Calculated properties

| Formula | Space group | System | Theory | Remark | Highest optical phonon frequency at Γ [cm^-1] |
|---|---|---|---|---|---|
| C10H12P2 | P-1, #2 | - | rVV10 | without LO-TO splitting | 3105 |
| Rh2NbMn | P4/mmm, #123 | - | GGA-PBEsol | without LO-TO splitting | 275 |
| K2CP2 | I4/mmm, #139 | - | SevenNet-0 (machine-learned potential) | without LO-TO splitting | 1063 |
| MgHgSeTe | R3m, #160 | - | GGA-PBEsol | without LO-TO splitting | 283 |
| PbSn3Au2 | Pn-3m, #224 | - | PET-OMat-S (machine-learned potential) | without LO-TO splitting | 113 |
| CuMn4Hf5 | P4/mmm, #123 | - | GGA-PBEsol | without LO-TO splitting | 221 |
| IrTaTi2 | P4/mmm, #123 | - | PET-MAD-S 1.6 (machine-learned potential) | without LO-TO splitting | 286 |
| AuSr2P | R3m, #160 | - | LC-ωPBE+SOC | without LO-TO splitting | 234 |
| Mg2Hg3SSe4 | R3m | - | PET-OMat-S (machine-learned potential) | without LO-TO splitting | 291 |
| AlGa4AsSb4 | Imm2, #44 | - | PET-OMat-S (machine-learned potential) | without LO-TO splitting | 328 |
| Ca2SO | Pmma, #51 | - | WC | without LO-TO splitting | 401 |
| Pd2ZrMg | P4/mmm, #123 | - | HSE03 | without LO-TO splitting | 256 |
| Rh2SrO6 | P-31m, #162 | - | MACE-MPA-0 (machine-learned potential) | without LO-TO splitting | 572 |
| Sc8TeO3 | I4mm, #107 | - | MACE-MPA-0 (machine-learned potential) | without LO-TO splitting | 372 |
| Gd3Se2F4 | I4/mmm, #139 | - | SevenNet-0 (machine-learned potential) | without LO-TO splitting | 306 |
| HgPb3S4 | Pmm2, #25 | - | PET-OMat-S (machine-learned potential) | without LO-TO splitting | 241 |
| Sr2GeO2Se2 | C2/m, #12 | - | MACE-MPA-0 (machine-learned potential) | without LO-TO splitting | 628 |
| C6H16Cu2N2O12 | P-1, #2 | pressure: 1 GPa | r2SCAN+D3(BJ) | without LO-TO splitting | 3535 |
| CuMgSe2 | P-6m2, #187 | - | PET-MAD-S 1.6 (machine-learned potential) | without LO-TO splitting | 307 |
| Ni2PdHf3 | P4/mmm, #123 | - | MACE-MPA-0 (machine-learned potential) | without LO-TO splitting | 126 |
| WAu4 | I4/m | - | PET-OMat-S (machine-learned potential) | without LO-TO splitting | 139 |
| Co3ZrGe4 | Pm, #6 | - | MACE-MPA-0 (machine-learned potential) | without LO-TO splitting | 277 |
| ZrHf3O8 | P-4m2, #115 | (110) plane strained biaxially by -2% | GGA-PBEsol | without LO-TO splitting | 693 |
| RuPb2 | P4/mmm | - | LDA | without LO-TO splitting | 146 |